According to r2SCAN, SnNi4Y [F-43m] has an interband ε2 (0.5 eV) of 74, an interband ε2 (0.75 eV) of 43, an interband ε2 (1 eV) of 37, an interband ε2 (1.25 eV) of 33, an interband ε2 (1.5 eV) of 16 and an interband ε2 (2 eV) of 20.